Ge-I, substitutional Ru, in its lowest form at each charge; HSE06 (remark: one charge would lose its carrier to a band); (0/−) CTL above the VBM: 0.76 eV; pressure derivative of the (0/-1) level position above the valence-band maximum: 11 meV/GPa; pressure coefficient of EC − ε(0/-1): 40 meV/GPa
In-Ga-Zn oxide (amorphous, 1:1:2 metal atomic ratio), Zn atom (bonded to 4 O; 3.21 Å from the defect) at interstitial H (charge -1; as H on metal; nearest metals Zn at 1.6 Å, Zn at 1.9 Å, Zn at 2.6 Å, Ga at 2.8 Å and Zn at 3.2 Å); HSE06 on r2SCAN geometries (remark: such values missed their lab check; a learned potential made the glass; usually not the lowest form at this charge); ⁶⁷Zn NMR quadrupolar coupling parameter C_Q: 13.5 MHz
zinc-blende ZnSe (F-43m), Zr on Zn's site; DD-RSH-CAM; zero-phonon energy for hole capture at a centre of charge +1: 1.59 eV; reorganization energy for hole capture by the q = +1 defect: 0.35 eV; average phonon energy for hole capture in charge state +1: 26 meV; lower limit on the Huang–Rhys factor for hole capture by a center of charge +1: 13.3; classical hole capture barrier (q = +1): 1.13 eV; emission peak energy for radiative hole capture in charge state +1: 1.25 eV
bilayer of GaSe-type Ga2SSe (Se-Ga-Ga-S from the bottom) on H-MoTe2 in AbA BccB stacking, sites lettered from the bottom, anions in capitals, strained to a common lattice; r2SCAN+rVV10 (remark: not checked against measurements); VBM at K relative to the vacuum level above: -5.356 eV; VBM weight on layer 1 from the bottom: 100 %; VBM weight on layer 2 from the bottom: 0.00 %; EC(K) − E_vac,top: -4.312 eV; layer 1 contribution to the CBM (layers counted from the bottom): 100 %; layer 2 contribution to the CBM (layers counted from the bottom): 0.00 %
Cu2O(100) with 5.6 bridging OH per nm² (a model of copper's native oxide), bis(ethylcyclopentadienyl)ruthenium adsorbed on a full inhibitor layer of aniline (bound by aniline + OH* → C6H6N* + H2O; 4.2 per nm²), 1.43 nm² cell; r2SCAN+rVV10 (remark: not checked against measurements); molecular ΔE_ads (negative for binding): -0.70 eV
fluorinated β-Ga₂O₃(010) with 11.6 F/nm², ligand transfer F* + AlCl3 → Cl* + AlFCl2, which hands Cl to a top Ga atom (originally bonded to 3 F and 2 O), 1.37 nm² cell; ωB97M-V//r2SCAN+rVV10 (remark: not checked against measurements; the surface is metastable, as it has a lower form); adsorption energy before reaction (negative if bound): -2.47 eV; reaction energy from the separated reactants to the separated products: -0.61 eV; ΔE_rxn (separated reactants → adsorbed products, before desorption): -2.58 eV; desorption energy of the volatile product: 1.97 eV
pristine rhodium (111) substrate, Al atom (in CH3AlCl; bonded to C and Cl, and to 3 Rh of the surface) of reacted AlMe2Cl (split into CH3AlCl (on Rh) and CH3 (on Rh)), coverage 1.01 per nm²; PBEsol ΔSCF on r2SCAN+rVV10 geometries (remark: not checked against measurements; other products may be lower); Al 2p3/2 core-level shift (CLS) referenced to Al coordinated by 2 C and Cl in the free AlMe2Cl molecule, aligned to the vacuum level by adding the adsorbate-free surface's work function: -2.48 eV
atomic B on the ferromagnetic Co(0001) surface, 2.1 B atoms/nm², most stable site; RPBE on rescaled rev-vdW-DF2 geometries (remark: the same calculation in rev-vdW-DF2 missed its lab check on pure metals); adsorption energy for BH₃(g) + * → B* + 3/2 H₂(g) (negative if exothermic): -0.10 eV
3C-SiC (F-43m), Se on C's site, charge +2; HSE06 (partly with r2SCAN force constants) + T-matrix (remark: not checked against measurements; the defect's scattering is probably a little low; a weak resonance can come from the cell's size); resonance frequency for phonon scattering: 5.3 THz
pristine (110) surface of RuO₂, aniline adsorbed, 1.18 nm² cell, gas at 10 Pa; transition-state theory on r2SCAN+rVV10 (remark: r2SCAN+rVV10's magnetism here may be an artefact); log10 of the equilibrium fractional coverage of the molecular (non-dissociated) precursor state at 250 °C, ignoring its reactions: 0.0
the gas-phase reaction SiH3(NHEt) → SiH3(NH2) + C2H4; ωB97M(2)//PBE0-D3(BJ) (remark: not checked against measurements); ΔH(298 K) of reaction: 67.8 kJ mol⁻¹
clean CoSi₂(111) surface with Si–Co–Si trilayer termination, surface Si atom (bonded to 3 Co and 2 Si, and to C of the adsorbate; level with the adsorbate-free surface's top heavy atom; one of 2 alike) beside reacted hexafluorobutadiene (split into C4F5 (on Co and Si) and F (on Si)), coverage 0.91 per nm²; r2SCAN+rVV10 (remark: other products may be lower); smallest bonded Si–Co distance: 2.24 Å; maximum bond distance r_max(Si–Co): 2.33 Å; min. Si-Si bond distance: 2.52 Å; max. Si-Si bond distance: 2.56 Å; Si(surface)-C(adsorbate) bond distance: 1.95 Å
the gas-phase dissociative electron attachment e⁻ + BCl3(OMe2) → BCl3⁻ + Me2O; CCSD(T)//ωB97X-D3(BJ) (remark: not checked against measurements); minimum energy thermochemically required for the reaction at 0 K: 0.08 eV
one V atom on free-standing monolayer 1T-HfSe2 with two Se vacancies, one in each face and as close as they can be, at the transition state for passing through; r2SCAN+rVV10 (remark: the spin state depends on the k-mesh; the top is a crossing of two electronic states); Hirshfeld magnetic moment of V: 2.81 μB; total magnetization: 3 μB
Y in place of Hf at the head-to-tail 90° domain wall on (011) in polar orthorhombic (Pca21) HfO2, a twin that exchanges b and c, by the operation (a,c,b), charge -1, defect at (0, 0, 0) of the non-polar parent's cell, one defect per 74 Å² of wall; HSE06 on r2SCAN+rVV10 geometries (remark: not checked against measurements; the periodic cell distorts the wall's potential step; uncorrected for its images' field, which can attract the wall); defect-to-DW binding energy (positive means attraction): 0.027 eV; magnitude of the energy change of the defect from one domain to the other: 0.002 eV
otherwise H-covered Ge(001)-2×1, reaction SiH2Cl2(g) → SiH2Cl* + Cl* (dissociative adsorption; SiH2Cl goes to the Ge atom and Cl to the Si atom) at the two atoms of one dimer (bare Ge and bare Si), 2.56 nm² cell; r2SCAN+rVV10; Si-Ge internuclear distance across the new bond in the optimized product structure: 2.38 Å; Cl-Si internuclear distance across the new bond in the optimized product structure: 2.08 Å
a-InGaZnO₄ (low density, 5.53 g/cc), H atom (of a hydroxyl; nearest O at 0.972 and 2.15 Å; its O has Ga at 1.95 Å (which has 4 O), Zn at 2.19 Å (4 O), In at 2.39 Å (6 O)) at interstitial H (charge -1; as a hydroxyl; nearest metals In at 2.5 Å, Ga at 2.5 Å, Ga at 2.6 Å, Zn at 2.6 Å and In at 3.1 Å); LAK on r2SCAN geometries (remark: such values missed their lab check, which had only other elements; a learned potential made the glass; metals trap two of the electrons, and in HSE06 such forms are almost never as stable as charge +1; includes a lasting rearrangement of the glass); C_Q (e²qQ/h) of ²H: 0.278 MHz; EFG tensor asymmetry: 0.03
gas-phase reaction Zr(nBu)Cl3 → ZrHCl3 + C4H8, C4H8: 1-butene; transition-state theory on ωB97M(2)//PBE0-D3(BJ) (remark: not checked against measurements; the saddle lies below the separated products); log10 of the high-pressure-limit rate constant in s⁻¹ at 200 °C: 0.2; log10 of the high-pressure-limit rate constant in s⁻¹ at 300 °C: 2.5; log10 of the high-pressure-limit rate constant in s⁻¹ at 400 °C: 4.0
Al on Au(110) in pseudomorphic registry; PBEsol (remark: the same calculation in r2SCAN+rVV10 missed its lab check on wetting; includes a change of the substrate itself; a form with a torn or sheared substrate is lower); energy per atom to add ML 1, referenced to strain-free bulk metal (negative if wetting): -0.81 eV; incremental formation energy per atom of layer 2 vs. unstrained bulk metal: 0.12 eV; Δγ for the first monolayer, bulk-metal reference: -1.11 J/m²; monolayer binding energy per adatom, relative to atoms in vacuum, for the first ML (> 0 if bound): 4.62 eV; energy per film atom to move the first monolayer from on top of the substrate to just below its top layer: -0.15 eV
isolated system of one neutral argon atom and one neutral vanadium atom, lowest electronic state found, relative to the separate atoms; scalar-relativistic PBE0 (remark: not checked against measurements); interaction energy at a separation of 1.1 Å: 53.79 eV; interaction energy at a separation of 1.2 Å: 36.81 eV; interaction energy at a separation of 1.3 Å: 25.37 eV; interaction energy at a separation of 1.4 Å: 17.41 eV; interaction energy at a separation of 1.5 Å: 11.87 eV; interaction energy at a separation of 1.6 Å: 7.986 eV
TiO₂ in the rutile structure with Al on 1 of the Ti sites and Cl on 1 of the O sites in 8 formula units, lowest arrangement found, stress-free, space group Cm, the ideal rutile cell's axes a ≤ b; r2SCAN+rVV10 (remark: not checked against measurements; undoped rutile TiO2 comes out much too soft; includes local shifts around the defects); average polar displacement of Ti along a: 0.084 Å; average polar displacement of Ti along b: 0.084 Å; average polar displacement of Ti along c: 0.056 Å
cleavage of the Ga–O bond by H₂O₂ (O–O bond retained) in water for the Ga(OH)₂(H₂O)-OGa(OH)₂(H₂O) cluster model of Ga₂O₃, 3 further explicit waters, etchant at 1 mol/L, a path on which the metal first binds the new group; ωB97M-V/SMD//B3LYP-D4 (remark: this method missed its lab check; includes the metal's uptake of water; the metal may hold too few waters; forms with a further bridge, which can be much lower, were left out); electronic energy ΔE of the prereaction complex referenced to the free reactants: -76.0 kJ mol⁻¹; ΔE_elec of TS1 (Ga-O formation) vs. separated reactants: -58.3 kJ mol⁻¹; electronic energy ΔE of intermediate 1 (bond unbroken, new ligand other than H₂O on the metal centre) with respect to the free reactants: -59.0 kJ mol⁻¹; Eel(TS2, 2 H transfers) − Eel(separated reactants): -56.4 kJ mol⁻¹; relative electronic energy of intermediate 2 with the bond uncleaved and a new ligand other than water at the metal center (separated reactants = 0): -78.8 kJ mol⁻¹; ΔE(TS3, Ga–O cleavage) relative to isolated reactants: -44.0 kJ mol⁻¹
P21/c monoclinic phase of Hf₀.₅Zr₀.₅O₂ with Sr dopants at 3.12% of cation sites and charge-neutralizing O vacancies at 1.56% of sites, clamped to the polar phase's (001) plane at +3% biaxial strain, in its own lowest orientation, one quasi-random Zr16Hf15SrO63 cell; PBEsol (remark: not checked against measurements); shortest cell edge in the pseudocubic setting: 5.106 Å; median of the three pseudocubic lattice parameters: 5.191 Å; longest edge of the pseudocubic cell: 5.410 Å
0°-aligned heterobilayer with a WSe₂ bottom layer, a MoSe₂ top layer and the stacking sequence AbA CaC, sites lettered from the bottom, anions in capitals, strained to a common lattice, doped by two symmetric gates, carriers at 300 K, atoms held fixed; rev-vdW-DF2 (remark: not checked against measurements); Fel − Fel(AbA BcB) at 3×10¹³ electrons per cm²: 0.39 meV per unit cell
amorphous Si₃N₄ with 4.3 NH₂ and 4.3 NH per 100 Å² of surface, reaction N-H* + MoCl5 → N-MoCl4* + HCl at a full inhibitor layer of CF3COOH (bound by CF3COOH + NH2* → C2O2F3* + NH3; 3.4 per nm²), 1.16 nm² cell; rev-vdW-DF2//r2SCAN+rVV10 (remark: not checked against measurements; its edge-sharing tetrahedra may be unusually reactive; one patch of a glass that a learned potential made; the slab has a lower form); transition-state level, with the zero of energy at the separated reactants: 1.63 eV; ΔE‡ (from the adsorbed state): 2.13 eV; inhibitor-induced shift in transition-state energy (inhibited minus uninhibited surface, each at its best site): 2.46 eV; final-state energy with products adsorbed, relative to reactants at infinite separation: -0.12 eV; reaction energy from the separated reactants to the separated products: 0.07 eV
wurtzite Al₀.₇₅Sc₀.₂₅N with 4.17% of the anions replaced by P, stress-free, one quasi-random Al36Sc12P2N46 cell; r2SCAN+rVV10; mean Born effective charge of P, ⊥ c: -1.96 e; mean BEC of P along c: -2.57 e
sinoite (Si₂ON₂), Si-site Cr; DD-RSH-CAM (remark: less sure for a partly filled d or f shell; the host's gap may be too wide; this method missed its lab check); (+/0) CTL above the VBM: 1.05 eV; (+/0) CTL below the CBM: 7.06 eV; (0/−) CTL above the VBM: 3.51 eV; (0/−) CTL below the CBM: 4.60 eV; (−/2−) CTL above the VBM: 5.95 eV; (−/2−) CTL below the CBM: 2.16 eV
polar orthorhombic HfO₂ (space group 29) with a cation-site Ce fraction of 6.25%, (001) film at -3% biaxial strain, one quasi-random Hf30Ce2O64 cell, uniform polarization reversal with oxygen crossing the cation planes, through Pbcm; r2SCAN+rVV10 (remark: this method missed its lab check; real films switch at far lower fields); intrinsic coercive field for forward switching, from the steepest slope of the energy path: 18.6 MV/cm; homogeneous-switching coercive field from the path's steepest slope, backward: 18.6 MV/cm
Hf₀.₅Zr₀.₅O₂, tetragonal, S.G. P42/nmc, 6.25% of cation sites occupied by Ge, clamped to the polar phase's (111) plane at 0% biaxial strain, in its own lowest orientation, one quasi-random Hf15Zr15Ge2O64 cell; PBEsol (remark: not checked against measurements); calculated bandgap (counting any defect levels): 4.2 eV
reaction Ti(N(CH3)2)3(Cp)* → Ti(cyclo[CCHCHCHCH])(N(CH3)2)3* + H* on Al-terminated γ-TiAl(110); harmonic transition-state theory on optB88-vdW//rev-vdW-DF2 (remark: the same calculation in rev-vdW-DF2 missed its lab check on barriers); log10 of the rate constant of the forward reaction in s⁻¹ at 200 °C: 1.4; log10 of the rate constant of the forward reaction in s⁻¹ at 300 °C: 3.4; log10 of the rate constant of the forward reaction in s⁻¹ at 400 °C: 4.7; log10 of the reverse rate constant in s⁻¹ at 300 °C, per site at unit coverages: -1.7; log10 of the reaction probability per gas-surface collision at 300 °C: -7.3
gas-phase reaction GeCl3(OtBu) → GeCl3(OH) + Me2C=CH2; transition-state theory on PBE0-D3(BJ) (remark: not checked against measurements); log10 of the high-pressure-limit rate constant in s⁻¹ at 200 °C: -7.1; log10 of the high-pressure-limit rate constant in s⁻¹ at 300 °C: -3.4; log10 of the high-pressure-limit rate constant in s⁻¹ at 400 °C: -0.8
CaF2-type NiSi₂, Ni-site Ir; PBEsol (remark: not checked against measurements); relaxation volume ΔV_rel: 5.7 Å^3; slope of the defect formation energy versus biaxial strain in the (001) plane (tensile positive): -32 meV/%; strain derivative of the defect formation energy under uniaxial tension along [100]: -9 meV/%